Calculated properties

Calculations on PdPtAuZn [P4/mmm, no. 123] (1 + 1 superlattice) with PBEsol yield a volume of 15.0 A^3/atom.